Computed values

In5Al3AsPSb6 (Pm) by r²SCAN (remark: doubtful: it includes the strain energy of another functional's geometry) -> E_f -0.27 eV per atom